DFT results

Crystal  Space group  Case  Method  Result
LiHoSe2  R-3m  -  optPBE-vdW  highest spin moment of any atom 3.736 Bohr magnetons
TiW₄CN₄  Amm2, orthorhombic  v_C[0] defect, 50 atoms/cell  PBEsol  density of electronic states g(E) within roughly 0.4 eV on either side of the Fermi level 0.400 states/eV per atom